DFT results

formula; case; functional; remark; energy relative to Ab Bc stacking [meV per unit cell]; vertical distance between the nearest atomic planes of adjacent layers [Å]; potential step (top vacuum minus bottom vacuum) [mV]
a parallel bilayer of BN with its upper layer shifted 1/6 of the cell's long diagonal from Ab Ab stacking; at +2% biaxial strain, sites lettered from the bottom, anions in capitals, Ab Bc is at 1/3; r2SCAN+rVV10; not checked against measurements; 16.82; 3.451; 29.5